| Crystal | Space group | Functional | Result | experiment |
|---|---|---|---|---|
| MnBe2 | P63/mmc | r2SCAN meta-GGA | volume 9 Å³ per atom | - |
| Fe1 Li1 Ni1 O8 V2 | P-1 | r2SCAN meta-GGA | volume 11 Å³ per atom | - |
| Cu1 F6 Fe1 Rb2 | Fm-3m | r2SCAN meta-GGA | mass per unit volume 4.67 g cm⁻³; energy above the lowest-energy combination of other phases 44 meV per atom; cohesive energy 4.09 eV/atom | - |
| Cu1 K2 Se4 V1 | Fddd | r2SCAN+rVV10 | E_form -1.0 eV/atom | - |
| CsSbF6 | R-3 | PBE0 | calculated band-gap energy 8.7 eV | - |
| Ge1 Mn2 O6 | P-421m | r2SCAN meta-GGA | volume 9 Å³ per atom | - |
| LiVCl3 | P6322 | r2SCAN+U | volume 20 Å³ per atom | - |
| Bi2 K2 Pd1 | Cmcm | r2SCAN+rVV10 | mass per unit volume 6.00 g cm⁻³; energy above the lowest-energy combination of other phases -10 meV per atom; cohesive energy 2.73 eV/atom | - |
| Lu5Os3Ir8B2 | P-6m2 | r2SCAN meta-GGA | E_form -0.7 eV/atom | - |
| Hg3 K2 Se4 | Pbcn | HSE06 hybrid DFT | calculated smallest direct band-gap energy Eg,dir 2.13 eV; calculated band gap with SOC 2.10 eV | - |
| As2 Cr3 O2 Sr2 | I4/mmm | r2SCAN+rVV10 | K0 80 GPa | - |
| P2 Si1 Zn1 | P-4m2 | HSE06 hybrid DFT | calculated band-gap energy 1.4 eV | P2 Si1 Zn1 (chalcopyrite, I-42d): band gap 2.07 eV |
| F1 I1 Sn1 | P4/nmm | r2SCAN meta-GGA | magnetization M 0.0 μ_B/atom | - |
| Ga1 Na1 Te2 | I4/mcm | r2SCAN meta-GGA | r2SCAN electronic dielectric constant 8.07 | - |
| Li3ScO3 | P-31m | r2SCAN meta-GGA | shear modulus μ 78 GPa; E 189 GPa | - |
| Al1 F6 K1 Ni1 | P312 | r2SCAN+rVV10 | calculated smallest direct band-gap energy Eg,dir 3.63 eV | - |